First-principles data

| Compound | Case | Method | Remark | Result |
|---|---|---|---|---|
| Te–La pair (neutral atoms, isolated) | ΔE = E_pair − ΣE_atom, lowest electronic state identified | scalar-relativistic MP2 | not checked against measurements | pair potential V(r) at r = 1.5 Å 53.66 eV; pair potential V(r) at r = 1.6 Å 37.19 eV; pair potential V(r) at r = 2 Å 4.914 eV; pair potential V(r) at r = 2.2 Å -0.846 eV; pair potential V(r) at r = 2.4 Å -3.511 eV |
| an isolated pair of neutral Ar and Cs atoms | lowest electronic state found, relative to the separate atoms | scalar-relativistic PBE0 | not checked against measurements | pair potential V(r) at r = 1.2 Å 95.24 eV; pair potential V(r) at r = 1.3 Å 68.01 eV; pair potential V(r) at r = 1.4 Å 49.52 eV; pair potential V(r) at r = 1.5 Å 36.19 eV; pair potential V(r) at r = 1.6 Å 26.66 eV; pair potential V(r) at r = 1.8 Å 14.56 eV |
| Be–Mg pair (neutral atoms, isolated) | ΔE = E_pair − ΣE_atom, lowest electronic state identified | scalar-relativistic Hartree-Fock | not checked against measurements | pair potential V(r) at r = 0.6 Å 102.9 eV; pair potential V(r) at r = 0.7 Å 63.34 eV; pair potential V(r) at r = 0.8 Å 41.26 eV; pair potential V(r) at r = 0.9 Å 28.50 eV; pair potential V(r) at r = 1 Å 20.73 eV; pair potential V(r) at r = 1.1 Å 15.69 eV |
| an isolated pair of neutral He and Kr atoms | lowest electronic state found, relative to the separate atoms | scalar-relativistic PBE0 | the same calculation in r2SCAN missed its lab check on noble gases' repulsion below 80 eV | pair potential V(r) at r = 2.2 Å 0.457 eV; pair potential V(r) at r = 2.4 Å 0.214 eV; pair potential V(r) at r = 2.6 Å 0.096 eV; pair potential V(r) at r = 2.8 Å 0.040 eV; pair potential V(r) at r = 3 Å 0.015 eV |